First-principles data

| Compound | System | Functional | Remark | Result |
|---|---|---|---|---|
| (010) surface of YF3 | reaction Y* + F* + Hacac(g) → Y(acac)* + HF(g) at a top Y atom (originally bonded to 8 F), surface unit cell of 1.66 nm² | r2SCAN+rVV10 | not checked against measurements | ΔE of ligand uptake -0.08 eV |
| gas-phase SiH2Cl2 activation by CuI through oxidative addition to yield Cu(SiH2Cl)ClI | - | ωB97M-V//ωB97X-D3(BJ) | - | Eckart transmission coefficient κ at 100 °C (highest TS, triplet pathway) 1; Eckart transmission coefficient κ at 200 °C (highest TS, triplet pathway) 1; Eckart transmission coefficient κ at 300 °C (highest TS, triplet pathway) 1; Eckart transmission coefficient κ at 400 °C (highest TS, triplet pathway) 1 |
| breakdown of RuH2(PF3)2 already adsorbed on ruthenium (0001) into RuH2(PF3)* and PF3* | - | harmonic transition-state theory on r2SCAN+rVV10//rev-vdW-DF2 | the same calculation in rev-vdW-DF2 missed its lab check on barriers; a ligand is bound by another atom than usual; an earlier saddle may be higher | log10 of the rate constant of the forward reaction in s⁻¹ at 200 °C 8.3; log10 of the rate constant of the forward reaction in s⁻¹ at 300 °C 9.1; log10 of the rate constant of the forward reaction in s⁻¹ at 400 °C 9.7 |
| gaseous HfS⁻ | doublet, anion of: hafnium monosulfide | ωB97X-D3(BJ) | - | Hf-S internuclear distance 2.257 angstrom |
| CH3CH2CH2CH2* dissociation to CH3CH2CHCH2* + H* at the (111) surface of iridium | - | optB88-vdW//rev-vdW-DF2 | not checked against measurements | reaction energy for separately adsorbed reactants and products -0.20 eV |
| CF2 bound to hydroxylated monoclinic HfO2(-111), areal OH densities: terminal 2.3/nm², bridging 2.3/nm² | coverage 0.76 per nm², reacted: split into CHF (with H from the surface, on O) and F (on Hf), 1 C-F bond opened | r2SCAN+rVV10 | not checked against measurements; other products may be lower | adsorption energy of the reacted state relative to the gas-phase molecule (negative if exothermic) -2.97 eV |
| gaseous GaI3 in the saturated vapor over solid Ga2I6 | P21/c molecular crystal with 2 formula units in the primitive unit cell | r2SCAN+rVV10//rev-vdW-DF2 | the same calculation in rev-vdW-DF2 missed its lab check on differences between like compounds; melting and decomposition are ignored | gas-phase mole fraction at the 1 Torr saturation temperature 0.77 |
| a bilayer of α-In2Se3-type Ga2Se3 (fourfold side down) on α-In2Se3-type Ga2Se3 (fourfold side up) in AcBbA BaAcB stacking | sites lettered from the bottom, anions in capitals | HSE06 on r2SCAN+rVV10 geometries | not checked against measurements | calculated bandgap energy 1.67 eV |
| gaseous Ir(C2H5)Cl2 | - | ωB97M-V//ωB97X-D3(BJ) | a species has a lower, rearranged form; strong spin-orbit coupling is left out | singlet energy relative to the triplet 2.0 kJ/mol |
| OH adsorbed on bare InP(110) | coverage 0.68 per nm², intact | r2SCAN+rVV10 | - | net charge of the adsorbed species by Bader partitioning -0.69 e; E_vac(after adsorption) − E_vac(before adsorption) -0.02 eV; absolute Hirshfeld spin moment of the adsorbate 0.00 Bohr magnetons |
| sulfur-doped InAs (F-43m) with a dopant concentration of 5.6×10²⁰ atoms/cm³ (3.12% of the arsenic replaced) | neutral dopants in a periodic supercell, lattice constants fixed at the undoped r2SCAN+rVV10 values, without SOC | HSE06 on r2SCAN geometries | not checked against measurements | band velocity at the Fermi surface normalized to the undoped band's (corrected for the dopant array's band folding) 0.98; spectral weight of the unfolded band at the Fermi surface 92 %; S band character at E_F 1.9 %; contribution of the replaced host atom to the band at the Fermi surface before doping 1.2 % |
| gas-phase reaction Ru(allyl)2(cod) → Ru(allyl)(cod) + allyl | cod: 1,5-cyclooctadiene | a collision-limit estimate on ωB97M-V//PBE0-D3(BJ) | not checked against measurements; unsure, as CCSD(T) disagrees | log10 of the upper-bound first-order rate constant (s⁻¹) in the high-pressure limit at 200 °C -5.4; log10 of the upper-bound first-order rate constant (s⁻¹) in the high-pressure limit at 300 °C -0.7; log10 of the upper-bound first-order rate constant (s⁻¹) in the high-pressure limit at 400 °C 2.6 |
| amorphous Al2O3 with 7.2 OH per 100 Å² of surface | full inhibitor layer of butyltrihydroxysilane (bound by Si(nBu)(OH)3 + OH* → SiC4H11O3* + H2O), surface cell area 1.11 nm², 3.6 molecules nm⁻² | rev-vdW-DF2//r2SCAN+rVV10 | r2SCAN+rVV10 missed its lab check on layers' densities and losses; one patch of a glass that a learned potential made; sensitive to the site; the slab has a lower form | average reaction energy per molecule -1.01 eV; ΔE for re-adding the most weakly bound molecule to the layer -1.17 eV |
| a-InGaZnO4 functionalized with OH at 6.9 groups/nm² | surface Ga atom (bonded to 4 O, and to N of the adsorbate; 2.3 Å below the adsorbate-free surface's top heavy atom) beside intact adsorbed aniline, adsorption density 0.86 nm⁻² | r2SCAN ΔSCF on r2SCAN+rVV10 geometries | its lab check passed, but had no case like this; one small patch, and a learned potential made the glass; the surface is metastable, as it has a lower form; its calibration, in a metal, may not carry over | gallium 2p3/2 ionisation energy referred to the adsorbate-free surface's vacuum level after calibration against a single measured line 1122.18 eV |
| atomic H adsorbed on Ni/Si-terminated NiSi(111) precovered with 5.2 H per nm² | 1.16 nm² cell | RPBE//rev-vdW-DF2 | the same calculation in rev-vdW-DF2 missed its lab check on clean surfaces; the layer rearranges into a higher form than its reference, and a lower one may exist; the search may have missed a lower arrangement of the layer | formation energy referenced to gas-phase H2 0.11 eV; change in adsorbate binding energy from the clean surface (positive = weakened, negative = strengthened) 0.63 eV |
| gas-phase reaction Mg(SiMe3)2 → Mg(SiMe3) + SiMe3 | - | ωB97M-V//PBE0-D3(BJ) | not checked against measurements | bond dissociation enthalpy at 298 K 228.6 kJ/mol; Δ_rG (298 K, 1 bar) 179 kJ/mol; Δ_rG (500 K, 1 bar) 142 kJ/mol; Δ_rG (700 K, 1 bar) 106 kJ/mol |